Na interstitial at the (0001) I2 stacking fault in zinc oxide (P63mc, No. 186) (defect charge of +1) was studied in HSE06 on r2SCAN geometries (remark: not checked against measurements), where its minimum segregation energy over sites in the planar fault, for the side of the polar fault on which the defect has the lower energy, negative if bound to the fault equals 0.750 eV and its minimum segregation energy over sites near the planar fault, for the side of the polar fault on which the defect has the lower energy, negative if bound to the fault equals -0.007 eV.
The reaction RuCp2 → C10H9Ru* + H* (by C-H scission, with the H going to the surface's N; RuCp2 = bis(cyclopentadienyl)ruthenium) at a full inhibitor layer of butanethiol (bound by BuSH → C4H9S* + ½ H2; 5.6 per nm²), less one molecule per cell, on clean (100) surface of TiN (in-plane cell area 1.78 nm²) was studied in optB88-vdW//r2SCAN+rVV10 (remark: not checked against measurements; other bonds change too; the reference layer relaxed to a lower form), where its reaction energy from the separated reactants to the adsorbed products equals 2.39 eV.